Calculations on orthorhombic Sr₆PtAu₅ in Cmmm, orthorhombic with r²SCAN yield a bulk elastic modulus of 46 GPa.
Calculations on orthorhombic La₄SiO₂ in Cmcm, orthorhombic with r²SCAN yield a bulk elastic modulus of 81 GPa.
Calculations on BaAg2TiF8 in P2/m with r²SCAN yield a bulk elastic modulus of 41 GPa.
With r²SCAN, we obtain for TlF3 in Pnma a bulk elastic modulus of 74 GPa.
With r²SCAN, we obtain for rhombohedral Y₃Fe₇Co₂ in R3̄m, rhombohedral a bulk elastic modulus of 112 GPa.
Calculations on orthorhombic CdBeS₂ in Pna2₁, orthorhombic with r²SCAN yield a bulk elastic modulus of 76 GPa.
With r²SCAN, we obtain for MgHfZrCu in P4mm a bulk elastic modulus of 81 GPa.
Calculations on tetragonal MgZrWO₆ in P4₂nm, tetragonal with r²SCAN yield a bulk elastic modulus of 180 GPa.
With r²SCAN, we obtain for hexagonal LiTaO₂ in P6₃/mmc, hexagonal a bulk elastic modulus of 176 GPa.
Calculations on monoclinic Ba₅In₂Bi₅ in C2/m, monoclinic with r²SCAN+rVV10 yield a bulk elastic modulus of 30 GPa.
With r²SCAN, we obtain for La3Pd4Si4 in Immm a bulk elastic modulus of 109 GPa.
Calculations on CoPtSi4 in R-3m with r²SCAN yield a bulk elastic modulus of 179 GPa.
With r²SCAN, we obtain for tetragonal HfCuSn₂ in P4/nmm, tetragonal a bulk elastic modulus of 105 GPa.
With r²SCAN, we obtain for Ag2AsS2 in Pc a bulk elastic modulus of 45 GPa.
Calculations on orthorhombic SrCaTi₂O₆ in Pmc2₁, orthorhombic with r²SCAN yield a bulk elastic modulus of 157 GPa.
Calculations on Li2B2Se5 in C2/c with r²SCAN yield a bulk elastic modulus of 46 GPa.